First-principles data

Task: estimate the r2SCAN meta-GGA result for La3GaAl4O12 in Cm (remark: doubtful).
Answer: hole eff. mass (directional harmonic avg.) 1.411 mₑ

Q: What does r2SCAN meta-GGA give for a neutral Rh-on-Cu antisite in LaRh2Cu4 in I4/mmm (28-atom cell, from the pure elements)?
A: The energy of formation is -0.26 eV.

Q: What does BLYP give for neutral interstitial C (C_i) in CHfSbZr in #186 (32-atom supercell, referenced to the pure elements) (remark: doubtful: it includes the strain energy of another functional's geometry)?
A: The energy of formation is 2.44 eV.

Q: What does r2SCAN meta-GGA give for the (001) surface of ScMnSi in P4/nmm (13.3 Å film) (remark: doubtful: it includes the strain energy of another functional's geometry)?
A: The specific surface energy is 1.07 J/m^2.

Task: estimate the r2SCAN meta-GGA result for AlGaInN3 in #9.
Answer: effective mass of electrons 0.19 mₑ

Q: What does B3PW91 give for a neutral Te vacancy (site 2 of 3) in BeHg6Te7 in R3 (28-atom cell)?
A: The computed largest gap near E_F is 1.721 eV and the computed gap between the highest occupied and lowest unoccupied levels is 1.721 eV.

Task: estimate the MACE-MPA-0 (machine-learned potential) result for the Fe2SnU2 (100) surface in #127 (film thickness 7.2 Å).
Answer: specific surface energy 1.45 J/m^2

Task: estimate the TM result for a sheet of VOBr2 in Immm (2 layers).
Answer: E_vac − E_VBM 6.28 eV

Q: What does HSE06 hybrid DFT give for the GeSi2 (001) surface in #141 (12.4 Å thick hydrogen-passivated film)?
A: The computed energy gap is 1.54 eV.

Task: estimate the r2SCAN meta-GGA result for Ni3Si2Y in #191.
Answer: atomic volume 13.7 Å³ per atom

Task: estimate the r2SCAN meta-GGA result for the Ti2W (010) surface in #11 (film thickness 4.5 Å).
Answer: DOS within ~0.2 eV of E_F 1.460 states/eV per atom

Task: estimate the r2SCAN+D3(BJ) result for a two-dimensional (2D) nanosheet of Hf3S2Se8Zr2 in #8 (1 layer thick).
Answer: computed min. direct gap 1.000 eV

Q: What does HSE06 hybrid DFT give for InPd3 in #221?
A: The DOS within ~0.4 eV of E_F is 0.515 states/eV per atom.

Q: What does DFT (PBEsol) give for Cr3W in #225?
A: The DOS within ~0.2 eV of E_F is 0.672 states/eV per atom.

Task: estimate the DFT (PBEsol) result for B4Co2Ta in #71.
Answer: lattice parameter a 3.021 Å, unit-cell parameter b 3.105 Å and c-axis lattice parameter 12.36 Å

Task: estimate the DFT (PBEsol) result for BeP2 in #92.
Answer: computed min. direct gap 1.350 eV